r2SCAN+rVV10 run on monoclinic C14H10Cl2Fe2O4Si (C2/c) finished: C 2p orbital occupancy per atom = 2.7, centroid of the occupied C 2p PDOS (E_VBM = 0) = -5.03 eV, O 2p orbital occupancy per atom = 4.4, centroid of the occupied O 2p PDOS (E_VBM = 0) = -5.91 eV, Cl 3p orbital occupancy per atom = 5.4, centroid of the occupied Cl 3p PDOS (E_VBM = 0) = -2.54 eV
r2SCAN+rVV10 run on triclinic C7H3AsF8N4S3 (P-1) finished: As 4p orbital occupancy per atom = 0.9, centroid of the occupied As 4p PDOS (E_VBM = 0) = -7.42 eV, N 2p orbital occupancy per atom = 3.4, centroid of the occupied N 2p PDOS (E_VBM = 0) = -3.99 eV, S 3p orbital occupancy per atom = 2.7, centroid of the occupied S 3p PDOS (E_VBM = 0) = -4.83 eV
r2SCAN run on orthorhombic yttrium iridium boride YIrB4 (Pbam) finished: Y 4d orbital occupancy per atom = 2.0, occupied Y 4d band centre relative to E_F = -4.73 eV, Ir 5d orbital occupancy per atom = 7.6, occupied Ir 5d band centre relative to E_F = -4.36 eV, B 2p orbital occupancy per atom = 2.5, occupied B 2p band centre relative to E_F = -5.29 eV
r2SCAN run on trigonal Ti10GeSb6 (P-31m) finished: Sb 5s orbital occupancy per atom = 1.5, occupied Sb 5s band centre relative to E_F = -10.63 eV, Sb 5p orbital occupancy per atom = 3.7, occupied Sb 5p band centre relative to E_F = -4.09 eV